Q: What does PBEsol on r2SCAN+rVV10 geometries give for a free-standing (101) film of 5 cation layers cut from tetragonal (P42/nmc) ZrO2 (indexed on a 3.6 × 3.6 × 5.2 Å cell, at +3% biaxial strain, bare) (remark: not checked against measurements; it may have no barrier to the lower form; only metastable)?
A: The E_surf (mean of both faces, relative to the equally strained crystal) is 1.3 J/m2, the energy with respect to strain-free monoclinic bulk (P21/c) is 513.8 meV per cation and the absolute electrostatic potential energy difference between the vacuum regions on either side of the slab is 0.00 eV.